DFT results

r2SCAN+rVV10 run on CsPbSb (No. 115) finished: volumetric mass density = 6.16 g/cm3, energy relative to competing phases = 23 meV atom⁻¹, cohesive energy per atom = 2.66 eV per atom
r2SCAN+rVV10 run on Ca2HfTe4 (No. 65) finished: net spin moment = 0.00 μB per atom
GGA-PBE run on LaNi12B6 (R-3m) finished: volumetric mass density = 7.66 g/cm3, energy relative to competing phases = -60 meV atom⁻¹, cohesive energy per atom = 5.60 eV per atom, density of states at the Fermi energy = 0.54 per eV per atom
r²SCAN run on BaBeSi2O6 (No. 4) finished: atomic volume = 12.1 Å3/atom